Simulation summary

a (112̄0)-oriented trigonal Sn₂PdAu surface [P3̄m1] (thickness t = 8.4 Å) was studied in PBE, where its vacuum work function equals 4.44 eV.
Within r2SCAN, a (001) slab of tetragonal lithium nickelate (LiNiO₂) [I4₁/amd] (thickness t = 6.2 Å) (remark: doubtful: it includes the strain energy of another functional's geometry) is found to have a specific surface energy of 1.58 J/m².
Within HSE06@PBE, a (101̄0)-oriented wurtzite indium(III) phosphide surface (thickness t = 14.4 Å) is found to have an electron affinity of 3.92 eV. In experiments on InP (zinc blende, F-43m), the electron affinity is 4.38 eV (300 K).
Within LDA, a (001)-oriented monoclinic NiRuSi₂ surface [P2₁] (thickness t = 4.6 Å) (remark: doubtful: it includes the strain energy of another functional's geometry) is found to have a specific surface energy of 2.17 J/m².